compound  space group  case  method  result  experiment
TaHf2Si2  P4/mbm  (100) face, 16.9 Å slab  DFT (r2SCAN)  average DOS within approximately ±0.2 eV of the Fermi level 0.553 states/eV per atom  -
TlNO2  P3121  -  MACE-MPA-0 (machine-learned potential)  ΔHf -0.59 eV/atom  TlNO2 (cubic, Pm-3m): formation enthalpy = -142 kJ/mol (298 K)
PbKF2Br  Cmcm  (110) face, 10.8 Å slab  DFT (r2SCAN)  electron affinity 1.10 eV  -
RuW2Ta3  P4/mmm  -  HSEsol  calculated VBM–CBM gap 0.00 eV  -